Calculated properties

Sc2Ni2Al [C2/c]; DFT (r2SCAN); reflectivity for light of wavelength 450 nm 52 %; reflectivity for light of wavelength 550 nm 52 %; reflectivity for light of wavelength 633 nm 55 %; reflectivity for light of wavelength 650 nm 56 %